Calculated properties

| Compound | Space group | Theory | Mean atomic volume [Å^3/atom] |
|---|---|---|---|
| PtPdNi2Si2 | P4mm, no. 99 | PBEsol | 12.5 |
| Li4CaN2 | R-3m | LDA | 11.6 |